Calculated properties

Q: What does detailed balance with unit sticking on optB88-vdW//rev-vdW-DF2 give for atomic F adsorbed on Al-terminated D023-ZrAl3(110) (remark: the same calculation in rev-vdW-DF2 missed its lab check on binding energies)?
A: The common logarithm of the desorption rate coefficient k_des in s⁻¹ at 200 °C is -46.4, the common logarithm of the desorption rate coefficient k_des in s⁻¹ at 300 °C is -35.7 and the common logarithm of the desorption rate coefficient k_des in s⁻¹ at 400 °C is -28.2.

Task: estimate the detailed balance with unit sticking on optB88-vdW//rev-vdW-DF2 result for IrF5 adsorbed on the Ir (100) facet (remark: the same calculation in rev-vdW-DF2 missed its lab check on binding energies).
Answer: common logarithm of the desorption rate coefficient k_des in s⁻¹ at 200 °C -25.4, common logarithm of the desorption rate coefficient k_des in s⁻¹ at 300 °C -17.8 and common logarithm of the desorption rate coefficient k_des in s⁻¹ at 400 °C -12.4

Q: What does detailed balance with unit sticking on r²SCAN+rVV10//rev-vdW-DF2 give for the SiCl3F adsorbate on the Co/Si-terminated CoSi2(110) facet (remark: the same calculation in rev-vdW-DF2 missed its lab check on binding energies)?
A: The common logarithm of the desorption rate coefficient k_des in s⁻¹ at 200 °C is 11.5, the common logarithm of the desorption rate coefficient k_des in s⁻¹ at 300 °C is 12.2 and the common logarithm of the desorption rate coefficient k_des in s⁻¹ at 400 °C is 12.7.

Task: estimate the detailed balance with unit sticking on RPBE//rev-vdW-DF2 result for C2H2* on Al-terminated Ni2Al3(10-11) (remark: the same calculation in rev-vdW-DF2 missed its lab check on binding energies).
Answer: common logarithm of the desorption rate coefficient k_des in s⁻¹ at 200 °C -6.8, common logarithm of the desorption rate coefficient k_des in s⁻¹ at 300 °C -2.7 and common logarithm of the desorption rate coefficient k_des in s⁻¹ at 400 °C 0.3

Q: What does detailed balance with unit sticking on RPBE//rev-vdW-DF2 give for AlCl* on Al-terminated NiAl(100) (remark: the same calculation in rev-vdW-DF2 missed its lab check on binding energies)?
A: The common logarithm of the desorption rate coefficient k_des in s⁻¹ at 200 °C is -9.8, the common logarithm of the desorption rate coefficient k_des in s⁻¹ at 300 °C is -5.3 and the common logarithm of the desorption rate coefficient k_des in s⁻¹ at 400 °C is -2.2.

Task: estimate the detailed balance with unit sticking on optB88-vdW//rev-vdW-DF2 result for atomic I adsorbed on Al/Cu-terminated θ-CuAl2(101) (remark: the same calculation in rev-vdW-DF2 missed its lab check on binding energies).
Answer: common logarithm of the desorption rate coefficient k_des in s⁻¹ at 200 °C -16.0, common logarithm of the desorption rate coefficient k_des in s⁻¹ at 300 °C -10.8 and common logarithm of the desorption rate coefficient k_des in s⁻¹ at 400 °C -7.2

Task: estimate the detailed balance with unit sticking on optB88-vdW//rev-vdW-DF2 result for O2 adsorbed on the Rh (100) facet (remark: the same calculation in rev-vdW-DF2 missed its lab check on binding energies).
Answer: common logarithm of the desorption rate coefficient k_des in s⁻¹ at 200 °C -4.0, common logarithm of the desorption rate coefficient k_des in s⁻¹ at 300 °C -0.4 and common logarithm of the desorption rate coefficient k_des in s⁻¹ at 400 °C 2.0

Q: What does detailed balance with unit sticking on RPBE//rev-vdW-DF2 give for AlH(CH3)2 adsorbed on Al/Cu-terminated η2-CuAl(001) (axes b < c < a) (remark: the same calculation in rev-vdW-DF2 missed its lab check on binding energies)?
A: The common logarithm of the desorption rate coefficient k_des in s⁻¹ at 200 °C is 8.1, the common logarithm of the desorption rate coefficient k_des in s⁻¹ at 300 °C is 9.8 and the common logarithm of the desorption rate coefficient k_des in s⁻¹ at 400 °C is 10.9.

Q: What does detailed balance with unit sticking on optB88-vdW//rev-vdW-DF2 give for Ru(chd)(CO)3 adsorbed on Al/Ru-terminated RuAl(110) (chd: 1,3-cyclohexadiene) (remark: the same calculation in rev-vdW-DF2 missed its lab check on binding energies)?
A: The common logarithm of the desorption rate coefficient k_des in s⁻¹ at 200 °C is -17.0, the common logarithm of the desorption rate coefficient k_des in s⁻¹ at 300 °C is -10.4 and the common logarithm of the desorption rate coefficient k_des in s⁻¹ at 400 °C is -5.9.

Q: What does detailed balance with unit sticking on r²SCAN+rVV10//rev-vdW-DF2 give for Si-terminated HfSi(210) (lattice constants b < c < a) with adsorbed SiF3CH3 (remark: the same calculation in rev-vdW-DF2 missed its lab check on binding energies)?
A: The common logarithm of the desorption rate coefficient k_des in s⁻¹ at 200 °C is 9.3, the common logarithm of the desorption rate coefficient k_des in s⁻¹ at 300 °C is 10.4 and the common logarithm of the desorption rate coefficient k_des in s⁻¹ at 400 °C is 11.1.

Q: What does detailed balance with unit sticking on r²SCAN+rVV10//rev-vdW-DF2 give for adsorbed CH3C(CH2)NH2 on Ni–Si-terminated NiSi(010) (lattice constants ordered b < a < c) (remark: the same calculation in rev-vdW-DF2 missed its lab check on binding energies)?
A: The common logarithm of the desorption rate coefficient k_des in s⁻¹ at 200 °C is -10.0, the common logarithm of the desorption rate coefficient k_des in s⁻¹ at 300 °C is -4.9 and the common logarithm of the desorption rate coefficient k_des in s⁻¹ at 400 °C is -1.3.